PBEsol+SOC gives CaPtSe6 (P-1) (remark: doubtful: it includes the strain energy of another functional's geometry) an enthalpy of formation of -0.44 eV per atom.
BLYP predicts that MgS2Se3Zn4 (R3m, No. 160) has an enthalpy of formation of -0.98 eV per atom.
HSE06 predicts that Cd3SnS4 (P4/mmm) has an enthalpy of formation of -0.56 eV per atom.
MACE-MPA-0 (machine-learned potential) predicts that Cd2InKSe3Te (Cm, No. 8) has an enthalpy of formation of -0.67 eV per atom.
r2SCAN gives Ga2In2N3Sb (Pm, No. 6) an enthalpy of formation of -0.04 eV per atom.
LDA gives AsCuOPd (P4/nmm, No. 129) an enthalpy of formation of -0.38 eV per atom.
vdW-DF-cx gives ScZr3 (P4/mmm) an enthalpy of formation of 0.03 eV per atom.
r2SCAN predicts that FNa3O4Se (P-43m, No. 215) has an enthalpy of formation of -1.81 eV per atom.
PBEsol+D3(BJ)-ATM predicts that Al3As4B2Sb (R3m, No. 160) has an enthalpy of formation of 0.10 eV per atom.
PBEsol gives CaCdCu4 (F-43m, No. 216) an enthalpy of formation of -0.14 eV per atom.
rVV10 gives MoS2Se2Ti (P-6m2, No. 187) an enthalpy of formation of -0.95 eV per atom.
r2SCAN gives barium aluminum tantalate (Fm-3m, No. 225) an enthalpy of formation of -3.34 eV per atom.
LDA predicts that AgGaSrZn (R3m, No. 160) (remark: doubtful: it includes the strain energy of another functional's geometry) has an enthalpy of formation of -0.26 eV per atom.
r2SCAN gives Cu2S3Ti (C2/m, No. 12) an enthalpy of formation of -0.93 eV per atom.
PET-MAD-S 1.6 (machine-learned potential) predicts that Cd2Hg2Se5Zn (Cm, No. 8) has an enthalpy of formation of -0.58 eV per atom.
optB86b-vdW predicts that Al6Ge2Ru (P-62m, No. 189) has an enthalpy of formation of -0.20 eV per atom.